First-principles data

[RPBE//rev-vdW-DF2] bond-breaking step N₂H₄* → NH₂NH* + hydrogen adatom on molybdenum (110) with a preadsorbed C₆H₆ density of 1.1 nm⁻², 1.75 nm² cell: forward activation barrier from the adsorbed reactant = 0.57 eV, reverse reaction barrier with respect to separately adsorbed products = 1.84 eV
[DD-r2SCAN] cubic Y2O3 (Ia-3), Sn incorporated on the Y sublattice, Y site with 6 O ligands, mean bond length 2.28 Å, net spin moment 1 μB when the charge is -2 and 0 μB when it is -3 (remark: one charge is never the lowest (negative U)): transition level ε(2−/3−) measured from the VBM = 6.08 eV, transition level ε(2−/3−) measured down from the CBM = 0.74 eV
[DFT-r2SCAN] Cu_Si substitutional defect at the coincidence-site interface of tetragonal-phase MoSi2(110) and N-terminated TiN(111), one solute atom per 0.71 nm², with TiN strained 0.9% and 0.6% to fit a 4:9 surface-cell match at 0.1° rotation (remark: not checked against measurements; an idealized interface, with no sites tried inside the TiN; the fracture surfaces are metastable): energy of segregation to the TiN free surface created by fracture, from a substitutional site in bulk MoSi2 (negative if exothermic) = -0.69 eV
[r2SCAN+rVV10] a 3-atom Ta cluster on α-cristobalite SiO2(101) with 2.4 OSiMe3 and 2.4 OH per nm², unreacted with the surface (remark: this method missed its lab check; may include a change of the surface itself; an atom lies within the surface; rests on an intact structure that is metastable against reacting with the surface; the flat form may be barely stable, or a saddle; the flat form isn't level): relative energy of the upright or heaped isomer with respect to the flat-lying isomer = -0.31 eV
[PBE0-D3(BJ)/SMD//B3LYP-D4] the aqueous cleavage of the Si-N bond of Si(NH2)2(OH)-NHSiH3 (a cluster model of silicon nitride) by HF2⁻, 6 further explicit waters, etchant at 1 mol/L, associative path (remark: this method missed its lab check; probably overstates the barrier, as another protonated group would leave first; a lower path may exist; ωB97M-V's Si-N barriers are far below those from measured etch rates): largest free energy barrier at 25 °C measured from the reactants or any preceding minimum = 58.4 kJ/mol, log10 of the Eyring rate constant per bond (s⁻¹) at 25 °C and 1 M etchant = 2.6
[ωB97X-D3(BJ)] the gas-phase oxidative addition Ir(MeCp) + HBr → IrH(MeCp)Br: r(Br···H) in the product (cleaved bond) = 2.81 Å, Br–H Mayer bond order in the product (broken bond) = 0.00, interatomic distance R(Ir-Br) of the newly created bond in the product = 2.39 Å, Ir–Br Mayer bond order in the product (new bond) = 0.92, interatomic distance R(Ir-H) of the newly created bond in the product = 1.60 Å, Ir–H Mayer bond order in the product (new bond) = 0.93
[DFT-r2SCAN] Ga vacancy near the Si3N4 interface on both polar faces of Al0.25Ga0.75N, 3.2 Å deep in Al0.25Ga0.75N, measured from interface 1 (metal-polar (0001) face of Al0.25Ga0.75N against Si3N4), 4 N neighbours (remark: one site in one model; one charge is only metastable; a broken-symmetry spin state; the same calculation in HSE06 missed its lab check): energy of the +1/0 transition level relative to the valence-band edge of Al0.25Ga0.75N = -0.17 eV
[PBEsol ΔSCF on r2SCAN+rVV10 geometries] Ge(100)-2×1 surface saturated with H–Ge–Ge–OH dimers, all oriented the same way within a row, Si atom (in Cl3Si; bonded to 3 Cl, and to O of the surface) of the adsorbed product of the step O-H* + SiCl4 → O-SiCl3* + HCl, adsorbed at a surface density of 0.78 × 10¹⁴ per cm² (remark: not checked against measurements; the product may have lower forms): Si 2p3/2 XPS peak shift in binding energy, referenced to Si with 4 bonded Cl neighbours in SiCl4 vapour = -2.12 eV
[PBEsol on r2SCAN geometries] substitutional Pt on the Ti site in amorphous TiSi, average over sites (remark: not checked against measurements; a learned potential made the glass; some hops differ from the host atom's; sites were chosen for an easy hop of the host's atom): solute–vacancy binding energy for an adjacent Ti vacancy (positive = attraction) = 0.11 eV, ΔQ relative to Ti self-diffusion (ΔE_m − E_b, vacancy mechanism, E_b > 0 for attraction) = -0.32 eV
[LAK on r2SCAN geometries] amorphous GaZnO_x (Ga/Zn = 1/5), O atom (bonded to 2 Ga and 2 Zn; 3.00 Å from the defect) at an O vacancy (charge 0; the missing O was bonded to 1 Ga and 2 Zn; nearest metals Zn at 1.6 Å, Zn at 1.6 Å, Ga at 1.6 Å, Zn at 3.2 Å and Zn at 3.4 Å) (remark: such values missed their lab check; a learned potential made the glass; the sign means little, as η is near 1): oxygen-17 quadrupolar coupling C_Q = 3.00 MHz
[harmonic transition-state theory on r2SCAN+rVV10//rev-vdW-DF2] reaction NH* → H* + N* on Al/Ni-terminated NiAl(110) precovered with 7.5 Al(CH3) per nm², periodic surface cell of 0.94 square nanometres (remark: the same calculation in rev-vdW-DF2 missed its lab check on clean surfaces' barriers; an adsorbed state may be short-lived; the barrier may be too high, as the path starts above the reactants' lowest state; the surface itself rearranges; the layer rearranges into a higher form than its reference, and a lower one may exist): log10 of the forward rate coefficient in s⁻¹ at 200 °C = -17.4, log10 of the forward rate coefficient in s⁻¹ at 300 °C = -12.0, log10 of the forward rate coefficient in s⁻¹ at 400 °C = -8.2
[r2SCAN+rVV10//rev-vdW-DF2] reaction Rh(EtCp)(chd)* → Rh(EtCp)* + chd* on Rh(211) precovered with 7.9 O per nm², 1.78 nm² cell, chd: 1,3-cyclohexadiene (remark: the same calculation in rev-vdW-DF2 missed its lab check on clean surfaces' barriers; the layer rearranges into a higher form than its reference, and a lower one may exist; an adsorbate's ring lies on the surface, and has nearly left its metal; the slab's lower magnetic state isn't used): forward activation barrier from the adsorbed reactant = 0.18 eV
[harmonic transition-state theory on rev-vdW-DF2] reaction SiH3N(CH3)2* → N(CH3)2* + SiH3* on Si-terminated Mo3Si(110) precovered with 3.7 PF3 per nm², periodic surface cell of 1.35 square nanometres (remark: this method missed its lab check on clean surfaces' barriers; may be too fast, as any rise to the separated fragments isn't counted): decadic logarithm of the reactive sticking coefficient at 300 °C in the absence of blocking by the layer = -5.7
[PBEsol on rescaled r2SCAN geometries] ZrAl3 (I4/mmm), free-standing (101) slab, 0.44 nm thick,, D0₂₃ structure, symmetric Al-terminated slab of 9 layers, cut 0.49 Å above the next Al atomic plane, T = 300 K, transport direction [1-1-1] (remark: not checked against measurements; the relaxation wasn't fully converged; functionals differ widely on its moments): G_ball/W = 3.21 G₀/nm, ballistic conductance per unit area = 0.569 ×10¹⁵ S/m², ballistic conductance per unit area normalised by its bulk value = 1.81, conductivity relative to bulk at the same constant relaxation time = 0.801
[DFT-r2SCAN] amorphous 1:3:6 indium-gallium-zinc oxide, Ga atom (with a share of the trapped electrons; neighbours O at 1.86, 1.90 and 1.98 Å; nearest metal Ga at 2.43 Å; 1.47 Å from the defect) at an O vacancy (charge 0; the missing O was bonded to 2 Ga and 1 Zn; nearest metals Ga at 1.5 Å, Ga at 1.6 Å, Zn at 2.4 Å, Ga at 3.3 Å and Zn at 3.5 Å) (remark: such values missed their lab check; a learned potential made the glass): ⁷¹Ga NMR quadrupolar coupling parameter C_Q = -21.3 MHz, electric field gradient asymmetry parameter = 0.76
[r2SCAN with a full core hole] amorphous 3:1:2 indium-gallium-zinc oxide, O atom (neighbours Ga at 1.86 Å (which has 4 O), Zn at 1.86 Å (4 O), In at 2.18 Å (6 O)), melt-quench model no. 6, without defects, 1 eV smearing, energy calibration from the experimental ZnO peak position (remark: not checked against measurements; a learned potential made the glass): O K-edge absorption intensity at the top of peak 1 of 3 (as a cross section) = 1.15 Mb, σ_abs at O K-edge peak 2 of 3 = 0.78 Mb, O K-edge absorption cross section at the 3rd of 3 peaks = 0.37 Mb